Computed values

Formula, Symmetry, System, Theory, Remark, Result
polar Pca2₁ phase of Hf0.5Zr0.5O2 with 6.25 cat.% Ge, -, "epitaxially strained to the (111) plane of the polar phase at -1% biaxial strain, in its own lowest-energy orientation, single Hf15Zr15Ge2O64 SQS", r2SCAN+rVV10, -, mean Bader charge on Ge atoms 2.52 e; mean Bader charge on Hf atoms 2.73 e; mean Bader charge on Zr atoms 2.69 e; mean Bader charge on O atoms -1.35 e
gaseous Ru(EtCp)Me(CO), -, name: carbonyl(ethylcyclopentadienyl)(methyl)ruthenium, ωB97X-D3(BJ), -, zero-point vibrational energy 5.071 eV
reaction Ni(CH2CHCH2)(Cp)* → Ni(cyclo[CCHCHCHCH])(CH2CHCH2)* + H* on Al/Ni-terminated NiAl(110) precovered with 12.8 Al per nm², -, periodic surface cell of 0.94 square nanometres, harmonic transition-state theory on r2SCAN+rVV10//rev-vdW-DF2, the same calculation in rev-vdW-DF2 missed its lab check on clean surfaces' barriers; the surface itself rearranges; an adsorbed state may be short-lived, "lg(k_rev/s⁻¹) at 300 °C, site-normalised, unit coverages -6.4"
amorphous TiO2 with 4.1 OH per nm², -, "reaction [C6H5N]H* + Ru(EtCp)2 → [C6H5N]Ru(EtCp)* + EtCpH (Ru(EtCp)2 = bis(ethylcyclopentadienyl)ruthenium) at a full inhibitor layer of aniline (bound by aniline + OH* → C6H6N* + H2O; 2.7 per nm²), 1.46 nm² cell, gas at 10 Pa", transition-state theory on HSE06-D3(BJ)//r2SCAN+rVV10, not checked against measurements; an unconfirmed saddle; one patch of a glass that a learned potential made; with estimated vibrations, "Arrhenius activation energy at 250 °C, relative to the adsorbed state 2.74 eV; decadic logarithm of the rate coefficient in s⁻¹ for reaction out of the adsorbed state at 250 °C -13.7; decadic logarithm of the reverse reaction rate constant, k in s⁻¹, at 250 °C 4.5; log10 of the reactive sticking coefficient at 250 °C -21.2"
"hydrogenated amorphous silicon nitride (a-SiN:H, 20 at.% H, Si44N62H26 supercell)", -, "reaction Si-H + NH3 → Si-NH2 + H2 of one molecule with one Si-H bond, at one 1.49 Å Si–H bond selected for a low product energy, attacked Si coordinated by 1 H and 3 N, leaving H by 1 Si", r2SCAN on r2SCAN+rVV10 geometries, the same calculation in r2SCAN+rVV10 missed its lab check on reaction energies; the glass is a bond-switching model; other bonds change too, E(reacted glass) + E(gas-phase by-product) − E(pristine glass) − E(gas-phase reactant) -0.75 eV
S in place of Si at the Σ = 5 (210) symmetric tilt grain boundary (tilt axis [001]) in fluorite NiSi2, -, 1 solute atom per 1.30 nm², PBEsol, not checked against measurements; the cut leaves faces that lie above the crystal's plain ones, "Rice-Wang change in work of separation per solute atom, solute left in its as-cleaved position (negative if embrittling) -1.02 eV"
amorphous InGaZnO4, -, "Ga atom (bonded to 5 O; 2.52 Å from the defect) at interstitial H (charge +1; as a hydroxyl; nearest metals Zn at 2.5 Å, Ga at 2.5 Å, In at 2.6 Å, In at 3.4 Å and In at 3.4 Å)", LAK on r2SCAN geometries, such values missed their lab check; a learned potential made the glass, gallium-71 quadrupolar coupling C_Q -6.4 MHz
chlorinated monoclinic HfO2(-111) surface at a Cl coverage of 9.2 nm⁻², -, "reaction Hf(Me2amd)3* + Cl* → Hf vacancy + HfCl(Me2amd)3(g) (Me2amd = N,N'-dimethylacetamidinate) at a top Hf atom (originally bonded to 4 O and 3 Cl), in-plane supercell area: 1.31 nm2", HSE06-D3(BJ)//r2SCAN+rVV10, not checked against measurements; includes the strain of a crowded layer; may include a rearrangement of the surface, desorption energy of the volatile etch product 2.32 eV
pristine RuAl (110) facet, -, "N atom (in C8H24N4Ta; bonded to 2 C and Ta; N-C 1.45 Å, N-Ta 2.04 Å) of reacted Ta(NMe2)5 (split into C8H24N4Ta (on Al and Ru), C2H5N (on Al and Ru) and H (on Ru)), surface coverage 1.00 nm⁻²", RPBE ΔSCF on r2SCAN+rVV10 geometries, "its lab check passed, but had no case like this; other products may be lower; the hole is probably overscreened in this small cell; a charge-transfer final state, so the main line may lie higher", nitrogen 1s electron binding energy below the Fermi level after calibration against a single experimental peak 398.30 eV
"cleavage of nitrogen from surface-bound (CH3)3CN, with CH3C(CH3)CH3 and N both staying adsorbed, on tetragonal WSi2(112) terminated by silicon", -, -, optB88-vdW//rev-vdW-DF2, the same calculation in rev-vdW-DF2 missed its lab check; the saddle is mainly another motion than the bond's breaking, activation barrier relative to the adsorbed reactant 1.38 eV
"adsorbed CHF3 on TMS-capped α-cristobalite SiO2(101), 2.4 O-TMS/nm² and 2.4 OH/nm²", -, "non-dissociative adsorption, θ = 0.61 nm⁻²", r2SCAN+rVV10, one of several forms of this termination, "surface preparation energy (distortion to the adsorption geometry) 0.02 eV; molecular deformation energy on adsorption 0.00 eV; adsorbate-slab interaction energy, excluding deformation energies -0.43 eV; adsorption energy contribution from nonlocal vdW correlation -0.25 eV; change in zero-point vibrational energy on adsorption 0.03 eV; highest harmonic wavenumber of the adsorbate 3148 cm^-1"
adsorbed cyclo-C(CH3)CH2CH2CH2CH2CH on the (110) surface of molybdenum, -, -, optB88-vdW//rev-vdW-DF2, the same calculation in rev-vdW-DF2 missed its lab check on binding energies, "harmonic ΔG_ads at 200 °C, 10 Pa -0.11 eV; harmonic ΔG_ads at 300 °C, 10 Pa 0.19 eV; harmonic ΔG_ads at 400 °C, 10 Pa 0.48 eV"
single Cu adatom on Ta(110) with Ru in a quarter of its top layer, -, -, transition-state theory on r2SCAN+rVV10, not checked against measurements; the added element's arrangement is assumed, single-path hopping rate in the most favourable direction at 25 °C 10000 s⁻¹; single-path hopping rate in the most favourable direction at 100 °C 460000 s⁻¹; single-path hopping rate in the most favourable direction at 250 °C 3.5e+07 s⁻¹; single-path hopping rate in the most favourable direction at 400 °C 3.9e+08 s⁻¹
H_O in a-InGaO (In:Ga = 3:1), -, "charge: -1, H–Ga bond: 1.56 Å, H–In bond: 2.30 Å, nearest O to H: 2.67 Å", r2SCAN, a learned potential made the glass; this method's wavenumbers just missed their lab check, highest harmonic wavenumber of H 1876 cm^-1; Bader charge of the hydrogen atom -0.43 e
β-Si3N4, P63/m, "silver at the silicon position (Ag_Si), charge-state-specific ground-state geometry", HSE06, it may have changed its form; not checked against measurements, "formation energy at -2% (001) biaxial strain relative to the unstrained crystal, charge state -3, Fermi level at the valence band maximum 612 meV"
otherwise H-covered Ge(001)-2×1, -, "reaction Si4H10(g) → Si2H5* + Si2H5* (dissociative adsorption) at the two atoms of one dimer (bare Ge and bare Ge), 2.56 nm² cell", r2SCAN+rVV10, -, "ZPE contribution to the surface reaction barrier E_a, referenced to the adsorbed reactant 0.01 eV; ZPE correction to the apparent activation barrier, measured from the separated reactants 0.02 eV; ZPE shift of the initial-state adsorption energy (before reaction) 0.01 eV; zero-point energy correction to the reaction energy from the separated reactants to the product 0.05 eV"
aqueous cleavage of the Si-O bond of SiF3-OB(OH)3⁻ (a cluster model of borosilicate glass) by acid hydrolysis with H3O⁺, -, "3 additional explicit water molecules, 1 M etchant, associative mechanism", ωB97M-V/C-PCM//B3LYP-D4, this method missed its lab check, "free energy of the pre-reaction complex with respect to the isolated reactants at 25 °C -22.4 kJ/mol; Gibbs free energy of the first transition state (Si-O bond formation) relative to the separated reactants at 25 °C -3.5 kJ/mol; ΔG for forming the first intermediate, an adduct, from the separate reactants at 25 °C -11.4 kJ/mol; relative Gibbs energy of TS2 (hydrogen transfer, 25 °C, separated reactants as zero) 9.2 kJ/mol; Gibbs free energy change from the separated reactants to the second intermediate, an adduct, at 25 °C -0.6 kJ/mol; TS3 free energy referenced to the free reactants (H transfer, 25 °C) 4.2 kJ/mol"
Pd-site Cu in amorphous Pd80Si20, -, site-averaged, PBEsol on r2SCAN geometries, the same calculation in r2SCAN missed its lab check; a learned potential made the glass; some hops differ from the host atom's; sites were chosen for an easy hop of the host's atom, vacancy-hop activation energy relative to Pd self-diffusion (migration barrier difference minus binding energy) 0.06 eV
amorphous Ta2O5 with 4.7 OH per nm², -, "methoxo(methyl)bis(methylcyclopentadienyl)hafnium adsorbed, 1.27 nm² cell", r2SCAN+rVV10, one patch of a glass that a learned potential made; the adsorbed molecule has a nearly broken bond; the slab has a lower form, minimum interatomic distance between O of the adsorbed molecule and Ta of the substrate surface 2.02 Å; minimum interatomic distance between Hf of the adsorbed molecule and O of the substrate surface 2.19 Å; largest relative Hf–O bond length change (elongation) in the adsorbed molecule 21 %; q_Bader of the adsorbed molecule 0.16 e
C11b MoSi2, -, phosphorus at the molybdenum position (P_Mo), PBEsol, not checked against measurements, minimum principal component of the elastic dipole tensor (positive = expansive) 1.8 eV; middle principal value of the elastic dipole tensor P_ij (positive = expands the crystal) 10.7 eV; largest principal value of the elastic dipole tensor (positive for lattice expansion) 12.8 eV
sinoite (Si2N2O), -, "silicon vacancy (V_Si), net charge -4 e", r2SCAN, such values missed their lab check; the frozen core may make Si's shifts 10 to 20% too large, "Si 2p XPS binding energy shift from the pristine host (initial-state approximation, one atom 4.0 Å away from the defect center) -3.11 eV; Si 2p XPS binding energy shift from the pristine host (initial-state approximation, one atom 4.2 Å away from the defect center) -3.00 eV; Si 2p XPS binding energy shift from the pristine host (initial-state approximation, one atom 4.5 Å away from the defect center) -3.17 eV"
GaAs, F-43m, "in tension along [111], other stresses relaxed", RPBE, -, tensile Cauchy stress σ at a strain of 1% 1.10 GPa; tensile Cauchy stress σ at a strain of 2.5% 2.69 GPa; tensile Cauchy stress σ at a strain of 5% 5.08 GPa; tensile Cauchy stress σ at a strain of 7.5% 7.07 GPa; tensile Cauchy stress σ at a strain of 10% 8.55 GPa; tensile Cauchy stress σ at a strain of 12.5% 9.43 GPa
gas-phase reaction Hf(CH3O)(MeCp)2(CH3) + Si(NH2)4 → Hf(NHSi(NH2)3)(CH3O)(MeCp)(CH3) + MeCpH, -, second reactant: a molecular model of an amino group; surface modeled: silicon nitride; MeCpH: 1-methylcyclopentadiene, transition-state theory with Eckart tunneling on ωB97M-V//ωB97X-D3(BJ), "not checked against measurements; another of the model's groups binds in the highest saddle, which may lie too low", log₁₀ of the rate coefficient in cm³ molecule⁻¹ s⁻¹ at 100 °C in the high-pressure limit -28.6; log₁₀ of the rate coefficient in cm³ molecule⁻¹ s⁻¹ at 200 °C in the high-pressure limit -26.2; log₁₀ of the rate coefficient in cm³ molecule⁻¹ s⁻¹ at 300 °C in the high-pressure limit -24.6; log₁₀ of the rate coefficient in cm³ molecule⁻¹ s⁻¹ at 400 °C in the high-pressure limit -23.4
dissociation of adsorbed CH3CH(CH3)OH into adsorbed CH3CH(CH2)OH and H on F-precovered Ir(111) (11.6 F atoms per nm²), -, periodic surface cell of 1.03 square nanometres, harmonic transition-state theory on optB88-vdW//rev-vdW-DF2, "the same calculation in rev-vdW-DF2 missed its lab check on clean surfaces' barriers; may be too fast, as any rise to the separated fragments isn't counted", base-10 logarithm of the forward reaction rate constant in s⁻¹ at 200 °C 7.3; base-10 logarithm of the forward reaction rate constant in s⁻¹ at 300 °C 8.2; base-10 logarithm of the forward reaction rate constant in s⁻¹ at 400 °C 8.9
aqueous reaction of water with the SiO2 model cluster Si(OH)3-OSiH3 that breaks the Si–O bond, -, associative reaction in pure water with 4 more waters included explicitly, LC-ωPBE-D3(BJ)/SMD//B3LYP-D4, this method missed its lab check, "effective activation Gibbs energy at 25 °C (maximum rise above the lowest preceding minimum, reactants included) 83.2 kJ/mol; log₁₀(k_TST/s⁻¹) per bond (pure H₂O, 25 °C) -1.8"
monoclinic ZrO2, P21/c, "carbon at the oxygen position complexed with an interstitial hydrogen atom (C_O–H_i), charge 0, spin 1/2, on the O site with 3 Zr at a mean 2.09 Å, about C1 symmetry, nucleus: C with 1 H at 1.10 Å and 3 Zr at 2.20 to 2.33 Å, part of the defect and with the most spin", DD-PBE0 on HSE06 geometries, this charge is never the stable one, carbon-13 contact hyperfine coupling 48.5 MHz; b(¹³C) (where A∥ = a + 2b) 62.7 MHz; net spin within the atom's Voronoi cell 0.680 electrons
ZrSi2, Cmcm, "randomly placed Zr atoms on Si sites, 2.9 per 100 lattice sites, or 4% of the Si sites", PBEsol, many defects may have changed form on relaxing, typical nearest-neighbour Zr–Zr separation 3.45 Å; typical separation of Zr from its nearest Si neighbour 2.69 Å; typical nearest-neighbour Si–Si separation 2.46 Å
free pair of neutral carbon and neon atoms, -, "classical trajectories on the repulsive branch of the lowest potential curve found, at the stated c.m. energy", scalar-relativistic PBE0, not checked against measurements, diffusion cross section at 100 eV 1.34 Å²; diffusion cross section at 300 eV 0.718 Å²; diffusion cross section at 1000 eV 0.288 Å²; diffusion cross section at 3000 eV 0.0954 Å²
bare Ru(0001) versus amorphous SiO2 with 4.1 OH per nm², -, "initial uptake of MoO2Br2 with no inhibitor, precursor at 10 Pa", transition-state theory on optB88-vdW//r2SCAN+rVV10 (no better than guessing on published processes), "r2SCAN+rVV10 missed its lab check on sticking probabilities; first steps on ideal surfaces, not a film's selectivity; one patch of a glass that a learned potential made; the limits are for a further step that takes 1 s or no time; the slab has a lower form; this approach missed its lab check on selectivity; uptake on Ru(0001) may be too high", "lower limit of log_10[R_uptake(Ru(0001))/R_uptake(SiO2)] at 250 °C 2.3; lower limit of log_10[R_uptake(Ru(0001))/R_uptake(SiO2)] at 400 °C 2.9; lower limit of log_10[R_uptake(Ru(0001))/R_uptake(SiO2)] at 550 °C 3.2; upper bound of log_10(r_Ru(0001)/r_SiO2), r = uptake rate, at 250 °C 5.2; upper bound of log_10(r_Ru(0001)/r_SiO2), r = uptake rate, at 400 °C 5.1; upper bound of log_10(r_Ru(0001)/r_SiO2), r = uptake rate, at 550 °C 5.1"
gaseous SF2Cl⁺, -, "singlet, cation of: chlorodifluorosulfur", ωB97X-D3(BJ), -, harmonic vibrational frequency of mode 1 of 6 (ascending order) 294 cm^-1; harmonic vibrational frequency of mode 2 of 6 (ascending order) 346 cm^-1; harmonic vibrational frequency of mode 3 of 6 (ascending order) 455 cm^-1; harmonic vibrational frequency of mode 4 of 6 (ascending order) 650 cm^-1; harmonic vibrational frequency of mode 5 of 6 (ascending order) 950 cm^-1; harmonic vibrational frequency of mode 6 of 6 (ascending order) 956 cm^-1
sulfur on Mo sites in the tetragonal MoSi2(110) / Ti-terminated TiN(111) coincidence interface, -, "substitutional solute on the Mo sublattice at 0.6 Å from the interfacial plane, 0.71 nm² per solute, 4:9 supercell matching, rotation 0.1°, in-plane strain in TiN of 0.9% and 0.6%", r2SCAN, "not checked against measurements; an idealized interface, with no sites tried inside the TiN; the solute relaxes over 1 Å off that site", E_seg vs. substitutional solute in bulk MoSi2 (E_seg < 0: segregation favored) -2.68 eV
polar o-Hf0.5Zr0.5O2 with 3.12% of the cations replaced by Ca and 1.56% of the O sites left vacant as compensation, -, "biaxially strained (-3%) (111) film, single Zr16Hf15CaO63 SQS, coherent polarization reversal, O-crossing path through Pbcm (cation planes traversed)", LDA, the same calculation in r2SCAN+rVV10 missed its lab check; real films switch at far lower fields, "intrinsic coercive field from the maximum slope of the switching path, forward 15.7 MV/cm; E_c,int from the path's maximum slope, backward direction 18.1 MV/cm"